DFT results

| compound | symmetry | system | theory | result |
|---|---|---|---|---|
| MnRhIrPt | #47 | - | DFT (r2SCAN) | principal component of the electric field gradient at the iridium site -5.47 ×10²¹ V/m²; Ir-site field-gradient asymmetry parameter 0.85; Ir quadrupolar coupling constant CQ (absolute value) 108 MHz; highest Ir NQR frequency 60.2 MHz; principal component of the electric field gradient at the platinum site -5.43 ×10²¹ V/m²; Pt-site field-gradient asymmetry parameter 0.32 |
| MgCrIr2 | #123 | Mössbauer hyperfine parameters of 193Ir | DFT (r2SCAN) | Mössbauer quadrupole splitting of iridium 0.09 mm/s |
| CsPdNpTe3 | #11 | - | r2SCAN+rVV10 | energy above the convex hull 80 meV per atom |
| Mg4PdPt2 | R-3m | - | DFT (r2SCAN) | principal component of the electric field gradient at the platinum site 1.20 ×10²¹ V/m²; Pt-site field-gradient asymmetry parameter 0.00 |